Calculated properties

PBEsol run on SrBa3 [P-6m2], Lu on the Ba site (next to 12 Ba), site fraction 1/27 finished: ΔE_sub = 1.03 eV
PBEsol run on NiPd2VGe2 [P-4m2] finished: average DOS within approximately ±0.4 eV of the Fermi level = 0.851 states/eV per atom, spin polarization P close to the Fermi level = -8.10 %, largest local magnetic moment (spin contribution) = 1.404 μB
HSE06 run on (11-20)-oriented Sn2CuCo surface [P-6m2], slab thickness = 10.0 Å finished: average DOS within approximately ±0.2 eV of the Fermi level = 0.295 states/eV per atom, spin polarization P close to the Fermi level = 0.49 %, largest local magnetic moment (spin contribution) = 1.941 μB
SevenNet-l3i5 (machine-learned potential) run on Zr4PbSr3Se12 [Pm] (remark: doubtful: the cell and its end members may not have kept one structure) finished: formation energy referenced to the Pnma phases of SrZrSe3 and PbZrSe3 = 7.845 meV per atom
r2SCAN run on LaBaAs [Fmmm] finished: bulk modulus B = 38 GPa
HSE06 run on Pb3Au [I-42m], Si on the Pb site (2-fold site), 4.17% Si substitution finished: average DOS within approximately ±0.4 eV of the Fermi level = 0.422 states/eV per atom
r²SCAN+SOC run on (010)-oriented AuCaSr2 surface [Pnma], slab thickness = 5.2 Å (remark: doubtful: it includes the strain energy of another functional's geometry) finished: specific surface energy = 0.46 J m-2
PBEsol+DMFT run on MoTiGe2Si2 [F222] finished: largest lasting magnetic moment of any d shell in the paramagnetic regime = 0.125 μB, largest instantaneous d-shell magnetic moment = 1.724 μB, mass enhancement factor = 1.099
r2SCAN run on Al3In5As2Sb6 [Pm], Te on the As site (next to 3 Al and 1 In), site fraction 1/4 (remark: doubtful) finished: ΔE_sub = 0.57 eV
r2SCAN run on BeCa2N2 [I4/mmm] finished: ΔEf = -1.18 eV atom⁻¹
r2SCAN run on (10-10)-oriented Pt3B2 surface [R-3c], slab thickness = 6.8 Å finished: calculated band gap = 0.00 eV
PBEsol run on (110)-oriented CrW4V5 surface [P4/mmm], slab thickness = 6.4 Å finished: average DOS within approximately ±0.2 eV of the Fermi level = 1.169 states/eV per atom
LDA run on (100)-oriented Rh2MgCa2 surface [P4/mbm], slab thickness = 13.9 Å finished: average DOS within approximately ±0.2 eV of the Fermi level = 0.420 states/eV per atom
r²SCAN+rVV10 run on (001)-oriented Pb2MgS3 surface [Immm], slab thickness = 12.2 Å finished: E_vac − E_VBM = 4.77 eV
r2SCAN run on Zn2Cd5STe6 [P1], Bi on the Te site (site 6 of 6), site fraction 1/12 (remark: doubtful) finished: total magnetization of the cell = 0.333 μB, largest local magnetic moment (spin contribution) = 0.073 μB
HSE06 run on Mo8Ta3 [C2/m], Nb on the Ta site (site 2 of 2), site fraction 1/9 finished: average DOS within approximately ±0.4 eV of the Fermi level = 0.391 states/eV per atom
PET-OMat-S (machine-learned potential) run on (001)-oriented RuTl2Cl2Br4 surface [C2/m], slab thickness = 17.5 Å finished: specific surface energy = 0.04 J m-2
optB88-vdW run on (001)-oriented Ga6AuRu5 surface [Immm], slab thickness = 12.7 Å finished: workfunction = 4.79 eV
PET-OMat-S (machine-learned potential) run on SmTl [Pm-3m], (110) surface, 11.0 Å film finished: specific surface energy = 0.72 J m-2
r2SCAN run on åkermanite-type CoBa2Ge2O7, neutral O-site vacancy (next to 1 Co and 1 Ge), 24-atom supercell finished: total magnetization of the cell = 6 μB, largest local magnetic moment (spin contribution) = 2.550 μB
SG4 run on In2MgP2 [P63/mmc] finished: average DOS within approximately ±0.4 eV of the Fermi level = 0.084 states/eV per atom
SevenNet-0 (machine-learned potential) run on (11-20)-oriented ReAcMgO6 surface [P312], slab thickness = 7.9 Å finished: specific surface energy = 0.69 J m-2
PBEsol+D3 run on KMgH9C2O10 [P-1], neutral O-site vacancy (site 4 of 5), 46 atoms per supercell, pure elements as reference (remark: doubtful: it includes the strain energy of another functional's geometry) finished: E_f = 4.84 eV
M08-SO run on CuAg3Cd2Si2S4Te4 [C2] finished: calculated band gap = 2.72 eV
r2SCAN run on VCuGa2 [P4/mmm], neutral Ga-on-V antisite, 32-atom cell, from the pure elements finished: E_f = 2.73 eV
SCAN0 run on KCrC4H4O10 [C2/m], neutral F interstitial, 40-atom supercell finished: calculated largest spacing between adjacent energy levels near the Fermi level = 2.950 eV, calculated gap between the highest occupied and lowest unoccupied levels = 2.950 eV, total magnetization of the cell = 5 μB, largest local magnetic moment (spin contribution) = 2.892 μB
r2SCAN run on (001)-oriented NiSbS surface [P213], slab thickness = 5.9 Å finished: specific surface energy = 0.54 J m-2
PBEsol run on (010)-oriented AgW7 surface [Cmmm], slab thickness = 4.4 Å finished: average DOS within approximately ±0.2 eV of the Fermi level = 0.868 states/eV per atom
r2SCAN run on Ag8Si3GeS12 [P1] (remark: doubtful: the cell and its end members may not have kept one structure) finished: formation energy referenced to the P21/c phases of Ag2SiS3 and Ag2GeS3 = 0.564 meV per atom
PET-OMAD-S (machine-learned potential) run on BeAg2SnSe4 [I-42m] finished: ΔEf = -0.31 eV atom⁻¹
HSE06 run on Bi2CuCs5 [R-3m] finished: calculated Eg (direct) = 1.346 eV
vdW-DF2 run on In4P2AsSb [P3m1], (11-20) surface, 4.3 Å film finished: electron affinity = 3.94 eV